Simulation summary

GGA-PBE predicts that Cs₄H₄Se₃SO₁₆ (space group P1) has an energy of mixing from CsHSO4 and CsHSeO4 in the P21/c structure of 0.642 meV/atom.